Computed values

* elementary step (CH3)2NNH2* → N(CH3)2* + NH2* on Rh(111) at an N precoverage of 6.0 nm⁻², simulation cell of 1.01 nm² in the surface plane: harmonic transition-state theory on optB88-vdW//rev-vdW-DF2 (remark: the same calculation in rev-vdW-DF2 missed its lab check on clean surfaces' barriers; the layer has a lower arrangement that the search missed; the layer rearranges into a higher form than its reference, and a lower one may exist; any barrier to entering the layer is left out) log10 of the probability of reaction per impinging gas molecule at 300 °C, provided the layer does not block it 0.0
* Al7GaN8 (space group Cm, #8), point defect B_Al, at the 4b lattice site of an ordered alloy, with 4 nitrogen neighbours averaging 1.89 Å from the site, atoms exchanged with the pure elemental phases: rev-vdW-DF2 with HSE06 band edges (remark: not checked against measurements) ΔHf (EF = E_VBM + Eg/2) 2.06 eV, most stable charge state with the Fermi level at midgap 0.00 e
* Si-terminated bare CoSi2(111) surface (outermost trilayer Si-Co-Si), Si atom (bonded to 2 H and 2 I) of intact adsorbed SiH2I2, adsorbed at an areal density of 0.91/nm²: RPBE ΔSCF on r2SCAN+rVV10 geometries (remark: its lab check passed, but had no case like this; at best metastable, as a reacted form is lower) Fermi-referenced Si 2p3/2 XPS binding energy calibrated to a single measured peak 100.95 eV, Si 2p3/2 CLS relative to the substrate component 1.45 eV
* the reaction Ni(tmeda)Cl2(g) + 2 SiH2I2(g) → NiSi(s) + tmeda(g) + SiCl2(g) + 2 H2(g) + 2 I2(g), tmeda: tetramethylethylenediamine: rev-vdW-DF2 (remark: this method missed its lab check, putting depositions too far uphill) ΔEel for the reaction 1.94 eV, reaction free energy at 200 °C with each gas at 1 bar -0.20 eV, reaction free energy at 300 °C with each gas at 1 bar -0.59 eV, reaction free energy at 400 °C with each gas at 1 bar -0.98 eV
* tin-doped ZrO2 in the polar Pca2_1 phase, Sn on 6.25% of cation sites, stress-free, one Zr30Sn2O64 SQS, most favourable unconstrained ferroelectric reversal path identified in a cell of 32 f.u.: r2SCAN (remark: not checked against measurements; the saddle is unconfirmed) barrier height for polarization switching 32.4 meV per formula unit
* tungsten (W) (space group Im-3m, #229), O_i at the pure edge dislocation, b = (1/2)⟨111⟩,, slip vector 1/2⟨111⟩ on (110), line sense along ⟨112⟩, one defect per 7.7 Å of dislocation length: PBEsol (remark: the same calculation in r2SCAN missed its lab check) Eb to the dislocation, positive if attractive 2.80 eV
* gaseous InH3(AsH3), name: (arsine)trihydridoindium: binary-encounter-Bethe (BEB) theory on Hartree-Fock orbitals with an ωB97M-V threshold (remark: not checked against measurements) total EI cross section (10 eV) 0.0343 Å², total EI cross section (12 eV) 0.891 Å², total EI cross section (15 eV) 2.33 Å², total EI cross section (20 eV) 4.99 Å², total EI cross section (30 eV) 8.11 Å², total EI cross section (50 eV) 10.3 Å²
* amorphous Al2O3 film between (111)-oriented platinum electrodes, Al atom (bonded to 5 O at 1.73 to 2.00 Å; 4.1 Å into the amorphous Al2O3 from the electrode's outer plane) in a stack: r2SCAN ΔSCF (remark: atoms' shifts narrowly missed their lab check; one small model of the interface; the oxide's binding energies are probably too high) XPS binding energy of Al 2p with respect to the Fermi level, calibrated to a single experimental line 73.33 eV
* monoclinic polymorph of ZrO2 (space group P21/c), epitaxially strained to the (001) plane of the polar phase at +3% biaxial strain, in its own lowest-energy orientation: PBEsol (remark: not checked against measurements) mean static k value at fixed strain 20.9, clamped out-of-plane static permittivity, with the long and twofold axes both in the film plane 23.2, one third of the trace of the optical dielectric tensor 5.29, smallest principal component of the clamped static dielectric tensor 17.7, intermediate principal clamped static permittivity ε^S 21.8, largest eigenvalue of the static dielectric tensor at fixed strain 23.3
* the gas-phase dissociative ionization e⁻ + BCl3(NH3) → BCl2(NH3) + Cl⁺ + 2 e⁻: B2GP-PLYP-D3(BJ)//ωB97X-D3(BJ) (remark: not checked against measurements) thermodynamic energy threshold E_thr at 0 K 17.81 eV
* amorphous InGaZnO4 with 6.9 OH per nm², reaction O-H* + O-Zr(NEtMe)3* → (O)2Zr(NEtMe)2* + HNEtMe (later ligand exchange; following O-H* + Zr(NEtMe)4 → O-Zr(NEtMe)3* + HNEtMe; the grafted Zr is bonded to one O and one OH of the surface), 1.16 nm² cell: RPBE//r2SCAN+rVV10 (remark: not checked against measurements; one patch of a glass that a learned potential made) reaction energy including product desorption, at the best site found -0.96 eV
* otherwise H-covered Si(001)-2×1, reaction SiH3CH3(g) → SiH2CH3* + H* (dissociative adsorption) at the two atoms of one dimer (bare Si and bare Si), 2.36 nm² cell: r2SCAN+rVV10 r(Si-Si), bond formed, in the product geometry 2.35 Å, bond distance of the new H-Si bond in the product state 1.49 Å
* pair of neutral Ni and Sb atoms in vacuum, lowest state found, E(AB) − E(A) − E(B): scalar-relativistic r2SCAN (remark: not checked against measurements) potential energy of interaction with the atoms 2.2 Å apart -2.050 eV
* monoclinic hafnia, nearest-neighbor Sn_Hf–H_i pair, charge -1, atom: Hf with 7 O at 2.06 to 2.31 Å and 1 H at 2.08 Å, 2.1 Å from the defect: r2SCAN ground-state q_Bader(Hf) 2.60 e, Δq_Bader(Hf) relative to the pristine bulk -0.05 e
* gaseous B(iPr)Cl2⁻, doublet, anion of: dichloro(isopropyl)borane: ωB97X-D3(BJ) stockholder (Hirshfeld) charge on B -0.11 e, total Hirshfeld charge of the CH(CH₃)₂ moiety -0.33 e, Hirshfeld charge on each Cl atom -0.28 e, integrated spin density on the B atom (Hirshfeld partitioning) 0.65, Hirshfeld spin population on the isopropyl ligand 0.14, Hirshfeld atomic spin population of each Cl 0.11
* aqueous-phase reaction of HF, aided by H3O⁺, with the silicon nitride model compound SiF3-NHSi(OH)3 to break the Si–N bond, reactants plus 3 explicit H2O, preformed etchant complex conc. 1 M, associative mechanism: ωB97M-V/SMD//B3LYP-D4 (remark: this method missed its lab check) electronic energy of the reactant complex relative to the isolated reactants -45.2 kJ/mol, ΔEel(separated reactants → TS1, Si–F formation + H transfer) -40.3 kJ/mol, electronic energy ΔE of the first intermediate (an adduct) with the separated reactants as zero -76.3 kJ/mol, electronic energy change from the isolated reactants to transition state 2 (hydrogen transfer) -50.0 kJ/mol, Eel(INT2, adduct) − Eel(separated reactants) -100.4 kJ/mol, electronic energy of the third transition state relative to the separated reactants (Si-O forms and H transfer) -88.5 kJ/mol
* gas-phase reaction SiH3CH2CHCH2 → CH2CHCH2 + SiH3: a collision-limit estimate on ωB97M(2)//PBE0-D3(BJ) with Lindemann falloff (remark: not checked against measurements) log k upper limit (base 10, k in s⁻¹) at 300 °C and 100 Pa N2 -10.0
* amorphous Al2O3 surface bearing 7.2 OH groups per nm², Mo(CO)6 adsorbed on a full inhibitor layer of CF3COOH (bound by CF3COOH + OH* → C2O2F3* + H2O; 3.6 per nm²), less one molecule per cell,, lateral cell area: 1.11 nm²: transition-state theory on ωB97M-V//r2SCAN+rVV10 (remark: not checked against measurements; one patch of a glass that a learned potential made; the slab has a lower form; with estimated vibrations) Arrhenius E_des for intact molecular desorption at 250 °C 1.07 eV, log10 of the molecular desorption rate constant in s⁻¹ at 150 °C 4.0, log10 of the molecular desorption rate constant in s⁻¹ at 250 °C 6.4, log10 of the molecular desorption rate constant in s⁻¹ at 350 °C 8.1
* interstitial Cu in organosilicate glass (SiCOH) with a CH3/Si ratio of 2/3, charge: 0, configurational average over supercells: r2SCAN (remark: the glass is a bond-switching model; charge or spin leaves the guest in some cells) Bader charge of Cu at the highest-energy point of the migration path 0.28 e, transition-state total magnetic moment for migration 1 μB, closest-atom distance from Cu in the transition-state configuration for migration 1.60 Å, distortion energy of the amorphous matrix at the saddle point for migration 3.67 eV
* missing O atom near the interface of amorphous SiO2 with amorphous InGaZnO4, atomistic model 2, 6.6 Å into the amorphous InGaZnO4 from interface 1, total charge 0, reaction: the O vacancy + H2 → 2 H on its cations: RPBE (remark: one path at one site in one model; not checked against measurements) energy of the initial state with respect to the neutral site plus free H2 0.96 eV, apparent reaction barrier measured from the isolated neutral site and gaseous H2 2.24 eV, energy of the final state with respect to the neutral site plus free H2 0.68 eV
* near-interfacial V_O in an amorphous Al2O3/InGa3Zn2O8 bilayer, both layers amorphous, at a depth of 1.1 Å in amorphous InGa3Zn2O8 from interface 1, with 2 Ga and 1 In nearest neighbors: HSE06 (remark: one site in one model; one charge is only metastable; the glass itself may hold the carrier; a lower structure may be missing; this method missed its lab check) trap energy ET − EV for the +2/0 transition, with respect to the a-InGa3Zn2O8 valence band 3.54 eV, depth of the (+2/0) defect level below the conduction band edge of amorphous InGa3Zn2O8 -0.68 eV, trap energy ET − EV for the +2/0 transition, with respect to the a-Al2O3 valence band 3.28 eV, depth of the (+2/0) defect level below the conduction band edge of amorphous Al2O3 2.15 eV
* Hf0.5Zr0.5O2:Bi (12.5 cat%) in the monoclinic P21/c phase with compensating V_O on 3.12% of sites, cell and ions relaxed to zero stress, single Hf14Zr14Bi4O62 SQS cell: r2SCAN+rVV10 ρ 8.070 g/cm³, effective polar phonon wavenumber 315 cm^-1
* aluminum nitride (AlN), point defect B_N, -2 charge state, 1 × 10²⁰ defects per cm³, excluding scattering by free carriers, isotropic average: HSE06 (partly with r2SCAN force constants) + T-matrix and Boltzmann transport (remark: the same calculation in r2SCAN missed its lab check on dopants that give free carriers; the defect's scattering is probably a little low; the change in the bonds probably reaches beyond the atoms calculated) lattice thermal conductivity at 300 K with defect scattering from force-constant changes only 186 W/m-K
* adsorbed cyclo[CH2CH2CH2CHCH] on the Al-terminated Al3Ti(110) surface: rev-vdW-DF2 length of the longest C-C bond within the adsorbed species 1.55 Å
* indium(III) phosphide (InP), point defect P_In, ground-state structure at each charge state q: DD-r2SCAN relaxation volume in charge state +1 with the Fermi level at the valence band maximum -9.6 Å³, ΔV_rel (q = +1, EF = EC) 4.4 Å³, rate of change of the formation energy with equibiaxial tensile strain in (001), charge +1, Fermi level at the top of the valence band 39 meV/%, dE_f/dε for uniaxial stress ∥ [110] (ε > 0 in tension, q = +1, EF = E_VBM, min. over orientations) -9 meV/%, strain coefficient of the formation energy (tension positive) for uniaxial loading along [110] with free lateral relaxation, most positive over orientations, charge +1, Fermi level at EV 47 meV/%
* hydroxylated anatase TiO2(001) with 4.7 singly coordinated OH per nm², after adsorbing 1.6 HF per nm², lateral cell area of 1.28 nm²: r2SCAN+rVV10 (remark: a rebuilt layer, which a real surface needn't reach; from a provisional projection) mean H-O ICOHP for added H bonded to 1 O -9.33 eV, avg. H-O bond order from ICOBI, added H on 1 O 0.78
* ZrO2 (polar orthorhombic, Pca2_1) co-doped with Y on 12.5% and Si on 6.25% of cation sites, with charge-compensating vacancies on 3.12% of the O sublattice, cell and ions relaxed to zero stress, single Zr26Y4Si2O62 SQS cell: r2SCAN (remark: not checked against measurements) calculated bandgap energy (counting any defect levels) 4.24 eV
* gas-phase dissociative ionization e⁻ + SnMe3(NEt2) → SnMe2(NEt2)⁺ + CH3 + 2 e⁻: ωB97M-V//ωB97X-D3(BJ) (remark: not checked against measurements) thermodynamic energy threshold E_thr at 0 K 8.78 eV
* gas-phase DEA reaction AlOCl + e⁻ → AlCl + O⁻: r2SCAN-D4//ωB97X-D3(BJ) (remark: not checked against measurements) thermodynamic energy threshold E_thr at 0 K 3.06 eV
* gas-phase dissociation TiCpBr2 → TiBr2 + Cp: r2SCAN-D4//ωB97X-D3(BJ) (remark: not checked against measurements) BDE(0 K) 4.02 eV
* pair of neutral Ge and Tc atoms in vacuum, lowest state found, E(AB) − E(A) − E(B): scalar-relativistic Hartree-Fock (remark: not checked against measurements) potential energy of interaction with the atoms 0.3 Å apart 8683.2 eV, potential energy of interaction with the atoms 0.35 Å apart 5828.2 eV, potential energy of interaction with the atoms 0.4 Å apart 4037.7 eV, potential energy of interaction with the atoms 0.45 Å apart 2912.5 eV, potential energy of interaction with the atoms 0.5 Å apart 2133.0 eV, potential energy of interaction with the atoms 0.6 Å apart 1117.5 eV
* bixbyite In2O3 (space group Ia-3), Hf on In's site next to a vacancy of In, charge -2, on the In site with 6 O at 2.18 Å and the In site with 6 O at 2.13 to 2.23 Å, atom: O with 1 Hf at 2.05 Å and 2 In at 2.07 to 2.11 Å, 2.1 Å from the defect: r2SCAN ground-state q_Bader(O) -1.28 e, Δq_Bader(O) relative to the pristine bulk 0.01 e